Computed values

[HSE06] 4H-carborundum, defect pair of a silicon-on-carbon antisite and a silicon-on-carbon antisite, 4H polytype, charge +1, spin 1/2, on the hexagonal site of C and the hexagonal site of C, about Cs symmetry, nucleus: Si with 3 C at 1.86 to 1.87 Å and 1 Si at 2.22 Å, 2.22 Å from the atom with the most spin, mean of 2 alike: atomic spin population (Voronoi partitioning) = 0.098 electrons, s-orbital spin population in the atom's PAW sphere = 0.006 electrons, PAW-sphere p spin population of the atom = 0.044 electrons, integrated d spin density inside the atomic PAW sphere = 0.011 electrons
[rev-vdW-DF2] reaction cod* → cyclo[CH2CH2CHCHCH2CHCHCH]* + H* on Al/Cu-terminated θ-CuAl2(101), cod: 1,5-cyclooctadiene (remark: not checked against measurements): ΔE_rxn (species adsorbed separately) = 0.02 eV
[PBEsol] Si0.5Ge0.5(100) surface with OH on the dimer Si and H on the dimer Ge, in a zigzag pattern along each row, band of the Si-O stretch of OH bonded to Si (mixed with the bend of OH bonded to Si; motion of the slab's own bonds; the lower in wavenumber of 2 such; 3 modes per cell) at the reacting site before the step O-H* + SiMe3(NMe2) → O-SiMe3* + HNMe2, 1.2 nm² per periodic cell (remark: not checked against measurements; one random arrangement of the alloy; rough, from few k-points): in-plane IR intensity per cell (x + y) = 410 km/mol
[r²SCAN on r²SCAN+rVV10 geometries] polar o-phase (Pca21) ZrO2 (101) film with 8 layers of metal ions and vacuum on both sides, polar c axis, 1 O adsorbed as peroxide per 37 Å² cell on each surface (remark: not checked against measurements): parent-crystal ΔE vs. bulk monoclinic (P21/c) = 50.0 meV per cation
[LAK ΔSCF on r²SCAN geometries] amorphous form of Ga2O3, Ga atom (neighbours O at 1.86, 1.86 and 1.87 Å; H at 1.56 Å; nearest metal Ga at 2.96 Å; 1.56 Å from the defect) at an O vacancy holding one H (charge +1; as H on metal; the missing O was bonded to 3 Ga; nearest metals Ga at 1.9 Å, Ga at 2.2 Å, Ga at 2.2 Å, Ga at 3.2 Å and Ga at 3.4 Å) (remark: not checked against measurements; a learned potential made the glass; without the cell's charged background, about 0.2 eV higher per unit of positive charge): Ga 2p BE shift vs. mean Ga BE of the defect-free film = 0.09 eV
[LC-ωPBE-D3(BJ)/SMD//B3LYP-D4] the aqueous oxidation of the Ge-Ge bond of Ge(OH)3-GeH3 (a cluster model of germanium) by H2O2 with NH3, 3 further explicit waters, etchant at 1 mol/L, its parts already together, multistep oxidation (remark: this method missed its lab check; the change with temperature is unreliable; ωB97M-V's barriers for Ge and SiGe are far above those from measured etch rates): common logarithm of the transition-state theory (TST) rate per bond per second with 1 molar pre-associated etchant at 80 °C = -8.3
[harmonic transition-state theory on rev-vdW-DF2] reaction Ni(Me-amd)2* + O* → Ni(CH3NC(CH3)NCH2)(Me-amd)* + OH* on Ni(111), Me-amd: N,N'-dimethylacetamidinate (remark: this method missed its lab check on barriers; the barrier may be too low, as DFT didn't follow the whole path): log10 of the forward rate constant in site⁻¹ s⁻¹ at 200 °C and unit coverages = 2.8, log10 of the forward rate constant in site⁻¹ s⁻¹ at 300 °C and unit coverages = 4.7, log10 of the forward rate constant in site⁻¹ s⁻¹ at 400 °C and unit coverages = 6.0, lg(k_rev/s⁻¹) at 300 °C, site-normalised, unit coverages = 4.1
[HSE06] monoclinic HfO2 (space group P21/c), interstitial Ir, charge 0, spin 1/2, about C1 symmetry, nucleus: O with 3 Hf at 2.05 to 2.18 Å and 1 Ir at 2.47 Å, 2.47 Å from the atom with the most spin (remark: this charge is never the stable one; the sign means little, as η is near 1): CQ(¹⁷O) = 1.28 MHz, η_EFG = 0.97